Computed values

Mg2CaSb2 (P-3m1) was studied in LDA (VWN), where its computed energy band gap equals 0.7 eV.

Within HISS+SOC, Zn2Cd2SSe3 (R3m) is found to have a computed energy band gap of 1.9 eV.

TiTaN2 (Pmma) (cell parameters taken from TaMoN2) was studied in HSE12+SOC, where its computed energy band gap equals 0.0 eV.

PbCdGeO4 (Pmc21) (+1.6% (100) biaxial strain) was studied in HSEsol+SOC (remark: doubtful), where its computed energy band gap equals 0.3 eV.

AlCu5Hf (P4/mmm) was studied in HSE12s, where its computed energy band gap equals 0.0 eV.

Zn2ZrGe (P4/mmm) was studied in GGA-PBEsol, where its computed energy band gap equals 0.0 eV.

MnCo (Pm-3m) was studied in r²SCAN+rVV10, where its computed energy band gap equals 0.0 eV.

Within HSE, SnPt2Ti2Si (P-4m2) is found to have a computed energy band gap of 1.5 eV.

RuN2 (Pnnm) (+4.5% uniaxial strain along [001]) was studied in LDA (VWN), where its computed energy band gap equals 0.0 eV.

Within HISS, AlFeLa2O6 (I4/m) (under biaxial strain of +3% in the (001) plane, other dimensions fixed) (remark: not the ground state) is found to have a computed energy band gap of 4.5 eV.

Within HSE, SrTaNO2 (P4mm) (on the lattice of BaTaNO2) (remark: doubtful: two programs disagree under PBEsol) is found to have a computed energy band gap of 2.8 eV. When unstrained SrTaNO2 (perovskite, I4/mcm) is measured, the optical gap is 2.1 eV (powder, from absorption onset wavelength, diffuse reflectance).

Within HSE, SnGe4C (I-4m2) (under biaxial strain of +1.5% in the (001) plane, other dimensions fixed) is found to have a computed energy band gap of 0.0 eV.

AuLa5 (P4/mmm) was studied in HSE, where its computed energy band gap equals 0.0 eV.

ZnSi (R-3m) (on the lattice of ZnAl) was studied in r²SCAN, where its computed energy band gap equals 0.0 eV.

Within r²SCAN, TiSe (P63/mmc) is found to have a computed energy band gap of 0.0 eV.

KHBr2 (R-3m) was studied in TPSSh, where its computed energy band gap equals 5.6 eV.

AlTiMg2 (P4/mmm) was studied in LDA, where its computed energy band gap equals 0.0 eV.

Within evGW0@PBEsol, Zn2Cu4Si2Se5S3 (P1) is found to have a computed energy band gap of 1.8 eV.

Within optB88-vdW, antiperovskite SnCa3O (Pm-3m) is found to have a computed energy band gap of 0.0 eV.

Within PBEsol+D3(BJ), CsPS3 (Immm) (remark: doubtful: it relaxed to a cell whose proportions differ from the given one's by over 8%) is found to have a computed energy band gap of 1.6 eV.

InCu2LaO4 (P-3m1) was studied in HSE, where its computed energy band gap equals 1.6 eV.

Within DD-r²SCANH, AgAlSiTe4 (I-4) is found to have a computed energy band gap of 2.1 eV.

SnTi2Ca2SiO10 (C2) (+0.75% (010) biaxial strain) was studied in DSH, where its computed energy band gap equals 5.8 eV.

Within HSE, CaSnF4 (P4/mmm) is found to have a computed energy band gap of 4.5 eV.

Within HSE, AgBa2 (P-3m1) is found to have a computed energy band gap of 0.0 eV.

Within r²SCAN0, HfZrN2O (I4mm) (at 9 GPa) is found to have a computed energy band gap of 4.0 eV.

Within HISS, MoScMgO4 (Imma) is found to have a computed energy band gap of 0.0 eV.

InAlPBi (P-4m2) was studied in M06-SX (remark: doubtful: the k-mesh, or the interpolation on it, may be too coarse), where its computed energy band gap equals 0.2 eV.

Within HSE, RhCoIr2Ba2B4 (C222) is found to have a computed energy band gap of 0.0 eV.

Within HSE, PbRh2Fe (I4/mmm) is found to have a computed energy band gap of 0.0 eV.

Within r²SCAN+rVV10, Al2In3P3Sb2 (R3m) is found to have a computed energy band gap of 0.0 eV.

ScSi2 (Cmcm) (cell parameters taken from ScGe2) was studied in HSE, where its computed energy band gap equals 0.0 eV.